Calculated properties

Calculations on hexagonal AgAuZn (space group P63/mmc, hexagonal) with DFT-r2SCAN yield a DOS(EF) of 0.27 per eV per atom.
Calculations on Ag2RhF8 (space group C2/m) with DFT-HSE06 yield a calculated smallest valence-to-conduction band separation at the same k-point of 1.80 eV.
With DFT-r2SCAN, we obtain for rhombohedral La6RuPdPt2 (space group R3, rhombohedral) an ε′(633 nm) of -0.43 and an imaginary relative permittivity (2nk) at 633 nm of 16.
Calculations on monoclinic Ag2Mo3O10 (space group C2/m, monoclinic) with DFT-r2SCAN yield a linear pressure coefficient of Eg of -34.5 meV/GPa, a calculated ∂Eg/∂(ln V) of 1.83 eV, a calculated derivative of the smallest direct gap with respect to ln V of 1.61 eV and a bulk modulus of 53.1 GPa.